Simulation summary

HSE06 on r2SCAN geometries predicts that a Ga atom (bonded to 5 O; to 4 O without the defect; 2.96 Å from the defect) at interstitial H (charge +1; as a hydroxyl; nearest metals Zn at 2.5 Å, In at 2.6 Å, Ga at 3.0 Å, In at 3.0 Å and In at 3.2 Å) in a-InGaZnO<sub>4</sub> (remark: such values missed their lab check; a learned potential made the glass; includes a lasting rearrangement of the glass) has a ⁷¹Ga quadrupolar coupling constant C_Q of 30.4 MHz.